Calculated properties

a free-standing (-111) film of 6 cation layers cut from monoclinic (P21/c) Hf0.5Zr0.5O2 (Hf and Zr in alternate planes, with 2 H2O taken up on each face, doped with 2 Y for Hf and 1 O vacancy per 44 Å² cell, dopants in the outermost cation layer at the face with the higher vacuum level before doping) was studied in one-shot HSE06 on r²SCAN+rVV10 orbitals and geometries (remark: not checked against measurements), where its dissolution energy of bixbyite Y2O3 with displaced host cations forming monoclinic HfO2 equals -0.153 eV per Y. an isolated slab of 6 cation layers cleaved from bulk Fm-3m fluorite CeO2 parallel to (111) (1×2 lateral cell (102 Å²), no adsorbates, 2 substitutional Y at Ce sites and 1 V_O, dopants in the subsurface cation layer) was studied in r²SCAN on r²SCAN+rVV10 geometries (remark: not checked against measurements), where its solution energy (taking up bixbyite Y2O3 and giving off fluorite CeO2) equals 0.228 eV per Y and its doping-induced shift of the dopant-side vacuum level relative to the far-side vacuum level equals -0.42 eV.